Computed values

At the PET-OMat-S+D3(BJ) (machine-learned potential) level, Cs2SnPbBr6 [P4/mmm] shows an energy of mixing ΔE_mix (reference states: CsPbBr3 and CsSnBr3, both in space group Pm-3m) of 1.149 meV/atom.
At the r2SCAN level, Cs3SnPb2Br9 [P-3m1] (remark: doubtful: the cell and its end members may not have kept one structure) shows an energy of mixing ΔE_mix (reference states: CsPbBr3 and CsSnBr3, both in space group Pm-3m) of 0.985 meV/atom.